Formula  Case  Theory  Remark  Band composition (share of the assigned motion) [%]
SiO2 (amorphous, surface OH: 4.1 nm⁻²)  band of the bend of OH bonded to Si (mixed with the Si-O stretch of OH bonded to Si; motion of the slab's own bonds; the 3rd highest in wavenumber of 3 such; 2 modes per cell) at the reacting site before the step O-H* + SiH3(NiPr2) → O-SiH3* + HNiPr2, computational cell 1.5 nm² in area  r2SCAN+rVV10  one small patch, and a learned potential made the glass  59